First-principles data

In₃Ti₄, (0001)-cut slab, about 12 Å thick ({0001} on the underlying hexagonal axes), with Mg for the outermost In; PBEsol; net magnetic moment μ: 0.20 μB/atom
SrV3O8 (space group C2/m), (100) surface, 12.9 Å film; r²SCAN; net magnetic moment μ: 0.08 μB/atom
orthorhombic CFe₂GeSc (space group No. 63); BLYP; net magnetic moment μ: 0.33 μB/atom
tetragonal AlFeMn(1 0 0) surface (space group No. 129), 7.0 Å film; PBEsol; net magnetic moment μ: 1.19 μB/atom